Within RPBE//rev-vdW-DF2, the reaction SiBr* + H* → HBr* + Si* on Si-terminated hexagonal MoSi2(10-11) (remark: not checked against measurements) is found to have an energy change of the surface reaction, each species adsorbed on its own of 1.23 eV.